Calculated properties

Within DFT (PBEsol), a neutral Sn-on-Sr antisite in Sr2Mg6Sn3 (P31m) (33-atom cell) is found to have a density of states within about 0.4 eV of the Fermi level of 0.353 states/eV per atom.